{"compound": "TiMoN", "space_group": "Imma", "method": "SevenNet-l3i5 (machine-learned potential)", "softest optical mode frequency at q = 0 (negative if unstable) [1/cm]": 135.2}
{"compound": "NaLiNb2O6", "space_group": "R3", "system": "neutral Nb-on-Na antisite, 40-atom cell", "method": "DFT (PBEsol)", "mean outward NN displacement Δr around the defect [Å]": -0.197, "maximum host-atom displacement Δr_max [Å]": 0.420}
{"compound": "Sn(110) slab", "space_group": "Ia-3", "system": "H-capped slab of thickness 8.4 Å", "method": "DFT (PBEsol)", "centre-to-centre vertical distance between the film's highest and lowest atoms other than hydrogen [Å]": 7.979, "shortest distance between non-H atoms [Å]": 2.781}
{"compound": "MgZnTe2", "space_group": "P3m1", "system": "(11-20) surface, 11.0 Å film", "method": "PBEsol+D3(BJ)", "ionization potential [eV]": 5.54}
{"compound": "PtTe2(10-10) slab", "space_group": "P-3m1", "system": "3.5 Å slab", "method": "DFT (PBEsol)", "conduction band minimum below the vacuum level [eV]": 4.28}
{"compound": "tetragonal SrC2(110) slab", "space_group": "I4/mmm", "system": "8.7 Å slab", "method": "DFT (PBE)", "conduction band minimum below the vacuum level [eV]": 2.80}
{"compound": "Al2Ga2CO4", "space_group": "Cc", "method": "r2SCAN meta-GGA", "remark": "doubtful: it includes the strain energy of another functional's geometry", "heat of formation [eV/atom]": -1.99}
{"compound": "alpha-Ta", "method": "DFT (PBE)", "average DOS within approximately ±0.4 eV of the Fermi level [states/eV per atom]": 1.308}
{"compound": "RuCuAl2", "space_group": "P4/mmm", "system": "(110) surface, 8.6 Å film", "method": "r2SCAN meta-GGA", "vacuum work function [eV]": 4.81}
{"compound": "TaNb2CN2", "space_group": "Imm2", "system": "Hf substituting for Nb (site 2 of 2), under +1.5% of biaxial strain in the (001) plane (on the ordered crystal's own axes), 10% Hf", "method": "DFT (PBE)", "average DOS within approximately ±0.4 eV of the Fermi level [states/eV per atom]": 0.370}
{"compound": "AlBAs2(11-20) slab", "space_group": "R3m", "system": "9.3 Å slab", "method": "HSE06 hybrid DFT", "calculated direct gap E_g,dir [eV]": 1.564}
{"compound": "CuZnS4(001) slab", "space_group": "P21/c", "system": "5.9 Å slab", "method": "PET-OMat-S (machine-learned potential)", "surface energy σ [J/m^2]": 0.12}
{"compound": "Sc3InN4", "space_group": "Cmmm", "system": "neutral vacancy on the In sublattice (VIn), relative to the pure elements, supercell of 32 atoms", "method": "DFT (PBE)", "remark": "doubtful: it includes the strain energy of another functional's geometry", "energy of formation [eV]": 4.29}
{"compound": "CaCo2As2", "space_group": "I4/mmm", "system": "Ni incorporated on the Co sublattice (NiCo), sublattice concentration 1/10", "method": "DFT (PBEsol)", "substitution energy [eV]": 0.00}
{"compound": "B19 TiAu martensite(110) slab", "system": "7.3 Å slab", "method": "r2SCAN meta-GGA", "magnetic moment per atom [Bohr magnetons per atom]": 0.54}
{"compound": "BaSr2Ti3O9", "space_group": "P-3m1", "system": "neutral vacancy on the O sublattice (VO) (site 2 of 2), 30-atom supercell", "method": "HSE06 hybrid DFT", "remark": "doubtful", "calculated largest gap near E_F [eV]": 2.389}